Simulation summary

dissociation of adsorbed CH2C into adsorbed CHC and H on Mo(321) | RPBE//rev-vdW-DF2 | energy barrier for the surface reaction from the adsorbed initial state 0.49 eV
the reaction Ta(NH3)F3* → Ta(NH3)F2* + F* on N-terminated ε-TaN(10-11) | RPBE//rev-vdW-DF2 (remark: the barrier may be too low, as DFT didn't follow the whole path) | energy barrier for the surface reaction from the adsorbed initial state 0.02 eV
*AlHCl2 → *AlCl2 + *H on the Al/Ir-terminated IrAl(110) facet | r2SCAN+rVV10//rev-vdW-DF2 (remark: the same calculation in rev-vdW-DF2 missed its lab check; a bond is so stretched that an adsorbate may be little more than its pieces) | energy barrier for the surface reaction from the adsorbed initial state 0.21 eV
reaction Ni(dmap)* → Ni(CH3N(CH3)CHCH(CH3)O)* + H* on Ni/Si-terminated NiSi(111), dmap: 1-dimethylamino-2-propoxide | r2SCAN+rVV10//rev-vdW-DF2 (remark: the same calculation in rev-vdW-DF2 missed its lab check) | energy barrier for the surface reaction from the adsorbed initial state 1.57 eV
dissociation of adsorbed SiHCl2 into adsorbed SiHCl and Cl on Rh(211) | optB88-vdW//rev-vdW-DF2 (remark: the same calculation in rev-vdW-DF2 missed its lab check) | energy barrier for the surface reaction from the adsorbed initial state 0.01 eV
dissociation of adsorbed CH3C(O)CHCHCHCH into adsorbed CH3C(O)CHCHCHC and H on Ru(0001) | rev-vdW-DF2 (remark: this method missed its lab check) | energy barrier for the surface reaction from the adsorbed initial state 0.25 eV
the reaction SiFN(CH3)2* → SiN(CH3)2* + F* on Ni-terminated δ-Ni2Si(100) (axes b < a < c) | RPBE//rev-vdW-DF2 | energy barrier for the surface reaction from the adsorbed initial state 1.38 eV
the reaction CH3CH2CH2* → CH3CHCH2* + H* on Al-terminated RuAl(100) | RPBE//rev-vdW-DF2 | energy barrier for the surface reaction from the adsorbed initial state 1.17 eV
the reaction TiH(CH3)Cl2* → Ti(CH3)Cl2* + H* on Al-terminated Al3Ti(110) | r2SCAN+rVV10//rev-vdW-DF2 (remark: the same calculation in rev-vdW-DF2 missed its lab check) | energy barrier for the surface reaction from the adsorbed initial state 0.87 eV
the reaction Ru(PF3)4* → Ru(PF3)3* + PF3* on Ru/Si-terminated CsCl-type RuSi(110) | rev-vdW-DF2 (remark: this method missed its lab check; the saddle has no imaginary mode on a rigid slab) | energy barrier for the surface reaction from the adsorbed initial state 0.01 eV
Al(CH3)3* → Al(CH3)2* + CH3* on Al-terminated γ-TiAl(110) | optB88-vdW//rev-vdW-DF2 (remark: the same calculation in rev-vdW-DF2 missed its lab check; the top lies below the separated reactants or products) | energy barrier for the surface reaction from the adsorbed initial state 0.02 eV | E_TS relative to the gas-phase reactant -0.92 eV
surface reaction CH3C(CH2)OH_ads → CH3C(CH)OH_ads + H_ads on CoAl(110), Al/Co termination | rev-vdW-DF2 (remark: this method missed its lab check) | energy barrier for the surface reaction from the adsorbed initial state 0.23 eV | E_TS relative to the gas-phase reactant -1.34 eV
elementary step CH3CO* + * → CH2CO* + H* on CoSi2(111) with Si termination | rev-vdW-DF2 (remark: this method missed its lab check) | energy barrier for the surface reaction from the adsorbed initial state 1.29 eV
splitting of CH2NH* into co-products CH2* and NH* on the (110) face of tungsten | optB88-vdW//rev-vdW-DF2 (remark: the same calculation in rev-vdW-DF2 missed its lab check) | energy barrier for the surface reaction from the adsorbed initial state 0.67 eV | E_TS relative to the gas-phase reactant -2.02 eV
splitting of adsorbed SiHBr into adsorbed SiH and one bromine adatom on the silicon-terminated (210) face of TiSi (axis lengths b < c < a) | rev-vdW-DF2 (remark: this method missed its lab check) | energy barrier for the surface reaction from the adsorbed initial state 0.18 eV
SiCl3CH3* dissociation into CH3* + SiCl3* on the silicon-terminated (210) surface of HfSi (b < c < a setting) | rev-vdW-DF2 (remark: this method missed its lab check; only an estimate, as no saddle converged) | energy barrier for the surface reaction from the adsorbed initial state 0.80 eV | E_TS relative to the gas-phase reactant 0.09 eV